DFT results

| compound | space group | functional | result |
|---|---|---|---|
| ordered KTa0.5Nb0.5O3 | R3 | the study of doping limits (r2SCAN, against HSE06's band edges) | n-type doping limit below the conduction band minimum 0.15 eV; p-type pinning energy relative to the VBM 1.28 eV |
| GeAs2Se4 | R-3m | the study of doping limits (r2SCAN+rVV10, against HSE06's band edges) | n-type doping limit below the conduction band minimum 0.95 eV; p-type pinning energy relative to the VBM 0.36 eV |
| BaCu2GeS4 | P3121 | the study of doping limits (r2SCAN, against HSE06's band edges) | n-type doping limit below the conduction band minimum 1.04 eV; p-type pinning energy relative to the VBM 0.17 eV |
| HoPSe4 | P-1 | the study of doping limits (r2SCAN+rVV10, against HSE06's band edges) | n-type doping limit below the conduction band minimum 0.03 eV |
| C8P4N12S8 | P-1 | the study of doping limits (r2SCAN+rVV10, against HSE06's band edges) | n-type doping limit below the conduction band minimum 1.34 eV; p-type pinning energy relative to the VBM 0.57 eV; higher of the two doping limits, each measured into the gap from its band edge 1.34 eV |
| ordered GaSb0.75As0.25 | I-42m | the study of doping limits (r2SCAN+rVV10, against HSE06's band edges) | n-type doping limit below the conduction band minimum -0.25 eV; p-type pinning energy relative to the VBM -0.84 eV |
| ordered Mg0.25Cd0.25Zn0.5Se | R3m | the study of doping limits (r2SCAN+rVV10, against HSE06's band edges) | n-type doping limit below the conduction band minimum -0.26 eV |
| In4CdSb4Se | R3m | the study of doping limits (r2SCAN+rVV10, against HSE06's band edges) | n-type doping limit below the conduction band minimum -0.36 eV; p-type pinning energy relative to the VBM -0.18 eV |
| AgAl5S8 | R-3m | the study of doping limits (r2SCAN+rVV10, against HSE06's band edges) | n-type doping limit below the conduction band minimum 0.72 eV; p-type pinning energy relative to the VBM 0.47 eV; lower of the n-type and p-type doping limits 0.47 eV |
| InZnAsSe | R3m | the study of doping limits (r2SCAN+rVV10, against HSE06's band edges) | n-type doping limit below the conduction band minimum -0.04 eV |
| Al5BeZn5Mg4Li4NaTe20 | P1 | the study of doping limits (r2SCAN, against HSE06's band edges) | n-type doping limit below the conduction band minimum 1.28 eV; p-type pinning energy relative to the VBM 1.07 eV; lower of the n-type and p-type doping limits 1.07 eV |
| Rb4SrO4 | Cccm | the study of doping limits (r2SCAN, against HSE06's band edges) | n-type doping limit below the conduction band minimum 1.64 eV |
| InKGe4Se6S4 | C2221 | the study of doping limits (r2SCAN+rVV10, against HSE06's band edges) | n-type doping limit below the conduction band minimum 0.89 eV; p-type pinning energy relative to the VBM 0.88 eV; lower of the n-type and p-type doping limits 0.88 eV |
| h-TiBaO3 | - | the study of doping limits (r2SCAN, against HSE06's band edges) | n-type doping limit below the conduction band minimum -0.85 eV; p-type pinning energy relative to the VBM 1.35 eV |
| Zn2SiO4 | R-3 | the study of doping limits (r2SCAN, against HSE06's band edges) | n-type doping limit below the conduction band minimum -0.47 eV; p-type pinning energy relative to the VBM 1.03 eV |
| LiSbS2 | Pnma | the study of doping limits (r2SCAN+rVV10, against HSE06's band edges) | n-type doping limit below the conduction band minimum 0.52 eV |